Simulation summary

DFT (r2SCAN) gives La7Ni3 (space group #186) a vibrational free energy (50 K) of 13 meV/atom, a vibrational free energy (100 K) of 3 meV/atom, a vibrational free energy (200 K) of -33 meV/atom, a vibrational free energy (298 K) of -80 meV/atom, a vibrational free energy (600 K) of -270 meV/atom and a vibrational free energy (1000 K) of -583 meV/atom.
r2SCAN+rVV10 predicts that Cu2MgSnTe4 (space group #82) has a vibrational free energy (50 K) of 23 meV/atom, a vibrational free energy (100 K) of 16 meV/atom, a vibrational free energy (200 K) of -10 meV/atom, a vibrational free energy (298 K) of -47 meV/atom, a vibrational free energy (600 K) of -206 meV/atom and a vibrational free energy (1000 K) of -477 meV/atom.
DFT (r2SCAN) predicts that K2CdO2 (space group #60) has a vibrational free energy (50 K) of 37 meV/atom, a vibrational free energy (100 K) of 33 meV/atom, a vibrational free energy (200 K) of 15 meV/atom, a vibrational free energy (298 K) of -14 meV/atom, a vibrational free energy (600 K) of -143 meV/atom and a vibrational free energy (1000 K) of -372 meV/atom.
r2SCAN+rVV10 predicts that BaAu2SnSe3S (space group #1) has a vibrational free energy (50 K) of 22 meV/atom, a vibrational free energy (100 K) of 14 meV/atom, a vibrational free energy (200 K) of -16 meV/atom, a vibrational free energy (298 K) of -56 meV/atom, a vibrational free energy (600 K) of -225 meV/atom and a vibrational free energy (1000 K) of -507 meV/atom.
r2SCAN+U gives FeTiO3 (space group #1) a vibrational free energy (50 K) of 67 meV/atom, a vibrational free energy (100 K) of 66 meV/atom, a vibrational free energy (200 K) of 59 meV/atom, a vibrational free energy (298 K) of 44 meV/atom, a vibrational free energy (600 K) of -37 meV/atom and a vibrational free energy (1000 K) of -199 meV/atom.
DFT (r2SCAN) gives Cr3Si-type Nb3Si a vibrational free energy (50 K) of 32 meV/atom, a vibrational free energy (100 K) of 29 meV/atom, a vibrational free energy (200 K) of 12 meV/atom, a vibrational free energy (298 K) of -16 meV/atom, a vibrational free energy (600 K) of -145 meV/atom and a vibrational free energy (1000 K) of -375 meV/atom.
DFT (r2SCAN) gives Y3Mg2VS8 (space group #166) a vibrational free energy (50 K) of 39 meV/atom, a vibrational free energy (100 K) of 36 meV/atom, a vibrational free energy (200 K) of 22 meV/atom, a vibrational free energy (298 K) of -3 meV/atom, a vibrational free energy (600 K) of -120 meV/atom and a vibrational free energy (1000 K) of -334 meV/atom.
r2SCAN+rVV10 predicts that Y2TeSe2 (space group #71) has a vibrational free energy (50 K) of 23 meV/atom, a vibrational free energy (100 K) of 17 meV/atom, a vibrational free energy (200 K) of -8 meV/atom, a vibrational free energy (298 K) of -44 meV/atom, a vibrational free energy (600 K) of -200 meV/atom and a vibrational free energy (1000 K) of -465 meV/atom.